Calculated properties

formula & system & theory & remark & result \\
\hline
Ru(0001) with a quarter monolayer of atomic oxygen adsorbed at hcp hollows in a (2×2) arrangement & C atom (bonded to 3 H and C; one of 2 alike) of intact adsorbed 3-hexyne, areal coverage of 0.99 per square nanometer & r2SCAN+rVV10 & - & shortest bond length C-H 1.09 Å; longest bond length C-H 1.12 Å; bond length C-C 1.52 Å; height above the adsorbate-free surface's top heavy atom 1.6 Å \\
a-HfO$_2$ with OH coverage of 6.7 nm⁻² & C atom (bonded to 2 H and 2 C; one of 2 alike) of intact adsorbed BuNH2, areal coverage of 0.84 per square nanometer & r2SCAN+rVV10 & one small patch, and a learned potential made the glass & shortest bond length C-H 1.09 Å; longest bond length C-H 1.10 Å; bond length C-C 1.52 Å; height above the adsorbate-free surface's top heavy atom -0.1 Å \\
amorphous SiO2 with 4.1 OH per nm² & C atom (bonded to 3 H and Al; C-Al 1.96 Å; one of 2 alike) of intact adsorbed AlMe3, coverage 0.69 per nm² & r2SCAN+rVV10 & one small patch, and a learned potential made the glass; the surface is metastable, as it has a lower form; at best metastable, as a reacted form is lower & shortest bond length C-H 1.09 Å; longest bond length C-H 1.10 Å; height above the adsorbate-free surface's top heavy atom 2.8 Å \\